| crystal | symmetry | system | functional | remark | result | lab value |
|---|---|---|---|---|---|---|
| WTi3 | P4/mmm, No. 123 | - | PW91 | - | DOS near EF (about ±0.2 eV) 1.816 states/eV per atom; avg. Fermi velocity vF 2.927 10⁵ m/s | - |
| MgCu2-type BaRh2 | - | at the lattice parameters of SrRh2 | r2SCAN+SOC | - | DOS near EF (about ±0.2 eV) 1.065 states/eV per atom | - |
| AgNiAl3 | P3m1, No. 156 | - | DFT-PBEsol | - | DOS near EF (about ±0.2 eV) 0.197 states/eV per atom; Voigt–Reuss–Hill shear modulus 70.38 GPa; VRH Young's modulus 176.8 GPa; elastic stiffness coefficient c11 207.2 GPa; elastic stiffness coefficient c12 79.94 GPa; elastic stiffness coefficient c13 67.90 GPa | - |
| ordered Ta0.5Nb0.5N | P4/mmm, No. 123 | - | DFT (LDA) | - | DOS near EF (about ±0.2 eV) 0.466 states/eV per atom | - |
| LaRuC | P4/nmm | - | PW91 | - | DOS near EF (about ±0.2 eV) 0.945 states/eV per atom | - |
| TaRu2Al | P4/mmm, No. 123 | - | DFT-r2SCAN | - | DOS near EF (about ±0.2 eV) 0.194 states/eV per atom; avg. Fermi velocity vF 4.874 10⁵ m/s; Voigt–Reuss–Hill shear modulus 133.9 GPa; VRH Young's modulus 339.8 GPa; elastic stiffness coefficient c11 433.9 GPa; elastic stiffness coefficient c12 151.3 GPa | - |
| Pt | - | - | DFT (LDA) | - | DOS near EF (about ±0.2 eV) 1.729 states/eV per atom; avg. Fermi velocity vF 4.474 10⁵ m/s; direction-averaged ωp 9.019 eV; orientationally averaged ρλ figure of merit 3.404 10⁻¹⁶ Ω m² | plasma energy 5.15 eV (fcc, optical) |
| C15 HfW2 | Fd-3m, No. 227 | - | WC | - | DOS near EF (about ±0.2 eV) 0.417 states/eV per atom | - |
| LuPd2Si2 | I4/mmm | - | DFT-PBEsol | - | DOS near EF (about ±0.2 eV) 0.495 states/eV per atom; Voigt–Reuss–Hill shear modulus 52.40 GPa; VRH Young's modulus 140.6 GPa; elastic stiffness coefficient c11 201.5 GPa; elastic stiffness coefficient c12 89.14 GPa; elastic stiffness coefficient c13 135.1 GPa | - |
| LiRuGa2 | Fm-3m, No. 225 | - | DFT-r2SCAN | - | DOS near EF (about ±0.2 eV) 0.395 states/eV per atom; avg. Fermi velocity vF 7.426 10⁵ m/s | - |
| InAlNSb | R3m, No. 160 | - | PBE+D3(BJ) | - | DOS near EF (about ±0.2 eV) 0.221 states/eV per atom | - |
| LaAlGe | I41md, No. 109 | - | DFT-r2SCAN | doubtful | DOS near EF (about ±0.2 eV) 0.151 states/eV per atom | - |
| Al3N2Sb | P3m1, No. 156 | - | DFT-PBE | - | DOS near EF (about ±0.2 eV) 0.226 states/eV per atom | - |
| L12 TaCo3 | Pm-3m | - | AM05 | - | DOS near EF (about ±0.2 eV) 1.075 states/eV per atom; avg. Fermi velocity vF 2.421 10⁵ m/s | - |
| B2 RuGa | Pm-3m, No. 221 | biaxially strained by +1% in the (110) plane | DFT (LDA) | - | DOS near EF (about ±0.2 eV) 0.888 states/eV per atom; avg. Fermi velocity vF 4.829 10⁵ m/s; direction-averaged ωp 7.643 eV; orientationally averaged ρλ figure of merit 5.601 10⁻¹⁶ Ω m²; energy difference ΔE with respect to the unstrained lattice 3.263 meV atom⁻¹; direction-averaged in-plane stress σip (positive for tension) 4.021 GPa | - |
| tetragonal LaC2 | I4/mmm | +2.4% biaxial strain in the (001) plane | r2SCAN+SOC | - | DOS near EF (about ±0.2 eV) 0.339 states/eV per atom; avg. Fermi velocity vF 7.335 10⁵ m/s; energy difference ΔE with respect to the unstrained lattice 12.21 meV atom⁻¹; direction-averaged in-plane stress σip (positive for tension) 4.464 GPa | - |